Simulation summary

BaBi2O4 (C2/m); DFT-r2SCAN; mass density 6.82 g cm⁻³; energy relative to competing phases -28 meV/atom; cohesive energy (E_coh) 4.37 eV/atom
HgSiSb2 (I-42d); r2SCAN+rVV10; mass density 6.56 g cm⁻³; energy relative to competing phases 128 meV/atom; cohesive energy (E_coh) 2.66 eV/atom
9R Li (R-3m); rev-vdW-DF2; mass density 0.57 g cm⁻³; energy relative to competing phases -1 meV/atom; density of states at the Fermi energy 0.51 per eV per atom [measured: Li (Im-3m): density 0.534 g/cm³ (specific gravity)]
Ti3Ga2N (P4_132); DFT-r2SCAN; mass density 6.18 g cm⁻³; energy relative to competing phases 44 meV/atom; cohesive energy (E_coh) 5.10 eV/atom; density of states at the Fermi energy 0.62 per eV per atom
CuMg7O8 (P4/mmm); r2SCAN+U; mass density 4.03 g cm⁻³; energy relative to competing phases 25 meV/atom
Fe13Zn3 (Amm2); DFT-r2SCAN; mass density 7.95 g cm⁻³; energy relative to competing phases 26 meV/atom; cohesive energy (E_coh) 4.04 eV/atom; density of states at the Fermi energy 0.60 per eV per atom
Ca2LaTaO6 (Pc); DFT-r2SCAN; mass density 6.04 g cm⁻³; energy relative to competing phases -9 meV/atom; cohesive energy (E_coh) 6.76 eV/atom
Ta2SnC (P63/mmc); DFT-r2SCAN; mass density 13.05 g cm⁻³; energy relative to competing phases 146 meV/atom; cohesive energy (E_coh) 7.07 eV/atom; density of states at the Fermi energy 0.36 per eV per atom
Sc3SiTe2 (C2/m); r2SCAN+rVV10; mass density 4.89 g cm⁻³; energy relative to competing phases 2 meV/atom; cohesive energy (E_coh) 4.96 eV/atom; density of states at the Fermi energy 0.42 per eV per atom
Rb3MgH5 (I4/mcm); r2SCAN+rVV10; mass density 2.55 g cm⁻³; energy relative to competing phases 20 meV/atom; cohesive energy (E_coh) 2.09 eV/atom
KSrYWO6 (F-43m); DFT-r2SCAN; mass density 5.81 g cm⁻³; energy relative to competing phases 25 meV/atom; cohesive energy (E_coh) 6.14 eV/atom
Mg2ZnS3 (Cc); DFT-r2SCAN; mass density 2.70 g cm⁻³; energy relative to competing phases 29 meV/atom; cohesive energy (E_coh) 3.70 eV/atom
Ag2HgGeS4 (Pc); DFT-r2SCAN; mass density 5.53 g cm⁻³; energy relative to competing phases -9 meV/atom; cohesive energy (E_coh) 3.02 eV/atom [measured: Ag2HgGeS4 (orthorhombic): density 5.629 g/cm³ (calculated from X-ray cell)]
Cu2HgSiTe3S (Cm); r2SCAN+rVV10; mass density 6.33 g cm⁻³; energy relative to competing phases 47 meV/atom; cohesive energy (E_coh) 3.23 eV/atom
TiCrAs (P-62m); DFT-r2SCAN; mass density 6.48 g cm⁻³; energy relative to competing phases 82 meV/atom; cohesive energy (E_coh) 4.31 eV/atom; density of states at the Fermi energy 0.68 per eV per atom
NdThCo4 (R3m); DFT-r2SCAN; mass density 10.39 g cm⁻³; energy relative to competing phases 92 meV/atom; density of states at the Fermi energy 0.52 per eV per atom
Ba3Lu4O9 (R32); DFT-r2SCAN; mass density 8.06 g cm⁻³; energy relative to competing phases 8 meV/atom; cohesive energy (E_coh) 6.54 eV/atom
RbNaO (P4/nmm); r2SCAN+rVV10; mass density 3.96 g cm⁻³; energy relative to competing phases -17 meV/atom; cohesive energy (E_coh) 2.88 eV/atom
willemite (zinc silicate); DFT-r2SCAN; mass density 4.26 g cm⁻³; energy relative to competing phases -33 meV/atom; cohesive energy (E_coh) 4.97 eV/atom [measured: density 4 g/cm³ (willemite, specific gravity)]
K4BeP2 (R-3m); r2SCAN+rVV10; mass density 1.71 g cm⁻³; energy relative to competing phases -55 meV/atom; cohesive energy (E_coh) 2.61 eV/atom
As4O5Cl2 (P2_1/c); r2SCAN+rVV10; mass density 3.49 g cm⁻³; energy relative to competing phases 44 meV/atom; cohesive energy (E_coh) 3.81 eV/atom
Ba2NbO4 (I4/mmm); DFT-PBEsol; mass density 6.52 g cm⁻³; energy relative to competing phases 5 meV/atom; density of states at the Fermi energy 0.37 per eV per atom
La3GaSe6 (Cmc2_1); r2SCAN+rVV10; mass density 5.45 g cm⁻³; energy relative to competing phases 19 meV/atom; cohesive energy (E_coh) 5.11 eV/atom
Mg3V4(PO4)6 (P-1); r2SCAN+U; mass density 3.45 g cm⁻³; energy relative to competing phases -5 meV/atom
Fe5Co4 (I4/mmm); DFT-r2SCAN; mass density 8.29 g cm⁻³; energy relative to competing phases 6 meV/atom; cohesive energy (E_coh) 4.89 eV/atom; density of states at the Fermi energy 0.33 per eV per atom
Nd2MnPdO6 (P2_1/c); r2SCAN+U; mass density 7.34 g cm⁻³; energy relative to competing phases 52 meV/atom
BaCuScTe3 (Cmcm); r2SCAN+rVV10; mass density 6.01 g cm⁻³; energy relative to competing phases -28 meV/atom; cohesive energy (E_coh) 4.38 eV/atom
Sm3CuSiS7 (P6_3); r2SCAN+rVV10; mass density 5.13 g cm⁻³; energy relative to competing phases -62 meV/atom [measured: density 5.143 g/cm³ (hexagonal, calculated from X-ray cell)]
FeB (iron monoboride) (Cmcm); DFT-r2SCAN; mass density 6.87 g cm⁻³; energy relative to competing phases -51 meV/atom; cohesive energy (E_coh) 5.69 eV/atom; density of states at the Fermi energy 0.46 per eV per atom [measured: FeB (Pnma): density 6.75 g/cm³]
Ni2PdS4 (Imma); r2SCAN+rVV10; mass density 5.28 g cm⁻³; energy relative to competing phases 49 meV/atom; cohesive energy (E_coh) 4.23 eV/atom; density of states at the Fermi energy 0.43 per eV per atom
alpha′-Ag3In (Pm-3m); DFT-r2SCAN; mass density 9.91 g cm⁻³; energy relative to competing phases 12 meV/atom; cohesive energy (E_coh) 2.79 eV/atom; density of states at the Fermi energy 0.29 per eV per atom
AsTe (Fm-3m); r2SCAN+rVV10; mass density 6.63 g cm⁻³; energy relative to competing phases 124 meV/atom; cohesive energy (E_coh) 2.65 eV/atom; density of states at the Fermi energy 0.48 per eV per atom